Calculated properties

Formula  Space group  Case  Method  Remark  Result
GaAlAsSb  Pmm2  -0.8% biaxial strain in the (001) plane  r2SCAN meta-GGA  -  E(ε) − E(0) 1.021 meV atom⁻¹; avg. in-plane stress (+ = tension) -0.835 GPa
wurtzite CdSe  P63mc  -2% biaxial strain in the (10-10) plane  Stillinger-Weber (force field)  -  E(ε) − E(0) 7.696 meV atom⁻¹; avg. in-plane stress (+ = tension) -2.273 GPa
In6P4SbAs  Cm  +3% biaxial strain in the (010) plane  GFN1-xTB (tight binding)  -  E(ε) − E(0) 14.89 meV atom⁻¹; avg. in-plane stress (+ = tension) 2.816 GPa
monoclinic GeSi2C3  Cm, No. 8  ε_biax = +2% in the (001) plane  GFN1-xTB (tight binding)  -  E(ε) − E(0) 10.88 meV atom⁻¹; avg. in-plane stress (+ = tension) 7.125 GPa
scheelite-type scandium orthovanadate  I41/a, No. 88  ε_biax = -0.75% in the (001) plane  SG4  -  E(ε) − E(0) 1.405 meV atom⁻¹; avg. in-plane stress (+ = tension) -2.641 GPa
orthorhombic GaAl2N3 (gallium aluminum nitride)  Immm, No. 71  ε_biax = +1.5% in the (010) plane  MACE-MPA-0 (machine-learned potential)  -  E(ε) − E(0) 3.836 meV atom⁻¹; avg. in-plane stress (+ = tension) 4.477 GPa
CuAuSn  I4/mmm  +1.5% biaxial strain in the (001) plane  DFT (PBEsol)  doubtful  E(ε) − E(0) 2.410 meV atom⁻¹
Ti2GaGe3  Amm2  +1.6% biaxial strain in the (001) plane  HSE06 hybrid DFT  -  E(ε) − E(0) 7.281 meV atom⁻¹; avg. in-plane stress (+ = tension) 4.497 GPa
trigonal V2TaSiC4  P3m1, No. 156  ε_biax = -1% in the (10-10) plane  PET-OMat-S (machine-learned potential)  -  E(ε) − E(0) 2.303 meV atom⁻¹; avg. in-plane stress (+ = tension) -3.149 GPa
monoclinic VAg2PO6  C2/m, No. 12  biaxially strained by +2% in the (010) plane, cell otherwise fixed  MACE-MPA-0 (machine-learned potential)  -  E(ε) − E(0) 3.836 meV atom⁻¹; avg. in-plane stress (+ = tension) 2.233 GPa
monoclinic Co2SbAsS2  P21, No. 4  under uniaxial strain of +2% in the [001] direction  DFT (PBEsol)  -  E(ε) − E(0) 5.445 meV atom⁻¹; σ (uniaxial, tension positive) 5.733 GPa
tetragonal CdHg2Zn2Se5 (cadmium mercury zinc selenide)  I-4m2, No. 119  ε_biax = -2% in the (001) plane  Stillinger-Weber (force field)  -  E(ε) − E(0) 5.790 meV atom⁻¹; avg. in-plane stress (+ = tension) -1.805 GPa
rhombohedral magnesium telluride  R3m, No. 160  ε_biax = -0.5% in the (0001) plane  PET-OMat-S (machine-learned potential)  -  E(ε) − E(0) 0.319 meV atom⁻¹; avg. in-plane stress (+ = tension) -0.296 GPa
Zn2Hg4Se5Te  P3m1  +3% biaxial strain in the (10-10) plane  DFT (PBEsol)  -  E(ε) − E(0) 11.33 meV atom⁻¹; avg. in-plane stress (+ = tension) 2.238 GPa
monoclinic CsI2 (cesium iodide)  C2/m, No. 12  ε_biax = -1% in the (100) plane  PET-OMAD-S (machine-learned potential)  -  E(ε) − E(0) 0.466 meV atom⁻¹; avg. in-plane stress (+ = tension) -0.151 GPa
ferroelectric LiNbO3  R3c  +1.2% shear strain between [0001] and [1-100]  MACE-MPA-0 (machine-learned potential)  -  E(ε) − E(0) 0.165 meV atom⁻¹; shear stress 0.396 GPa
monoclinic AlBN2  Cm, No. 8  ε_biax = +1.5% in the (001) plane  DFT-LDA  -  E(ε) − E(0) 6.393 meV atom⁻¹; avg. in-plane stress (+ = tension) 7.702 GPa
orthorhombic Mg2Cd3S5 (magnesium cadmium sulfide)  Imm2, No. 44  ε_biax = +1% in the (100) plane  r²SCAN+D3(BJ)-ATM  -  E(ε) − E(0) 1.400 meV atom⁻¹; avg. in-plane stress (+ = tension) 0.940 GPa
orthorhombic cobalt monoboride  Pnma, No. 62  biaxially strained by +1.6% in the (001) plane, cell otherwise fixed  HSE06 hybrid DFT  -  E(ε) − E(0) 8.614 meV atom⁻¹; avg. in-plane stress (+ = tension) 11.19 GPa
tetragonal Zn3SSe2  I-4m2, No. 119  ε_biax = +1.6% in the (001) plane  r2SCAN meta-GGA  -  E(ε) − E(0) 2.718 meV atom⁻¹; avg. in-plane stress (+ = tension) 1.268 GPa
orthorhombic Li2H4O2BrI  Pmm2, No. 25  under uniaxial strain of +1% in the [001] direction  r²SCAN+D3(BJ)  -  E(ε) − E(0) 0.145 meV atom⁻¹; σ (uniaxial, tension positive) 0.340 GPa
rhombohedral Ag2TlBiCl6 (silver thallium bismuth chloride)  R3, No. 146  biaxially strained by +3% in the (0001) plane, cell otherwise fixed  vdW-DF3-opt1  -  E(ε) − E(0) 9.534 meV atom⁻¹; avg. in-plane stress (+ = tension) 1.805 GPa
In2Al2SbAs3  P-4m2  +1.5% uniaxial strain along [001], other dimensions held  MACE-MPA-0 (machine-learned potential)  -  E(ε) − E(0) 1.589 meV atom⁻¹; σ (uniaxial, tension positive) 1.228 GPa
rhombohedral Zn4MgSe3Te2  R3m, No. 160  biaxially strained by +2% in the (0001) plane, cell otherwise fixed  DFT-LDA  -  E(ε) − E(0) 8.140 meV atom⁻¹; avg. in-plane stress (+ = tension) 2.484 GPa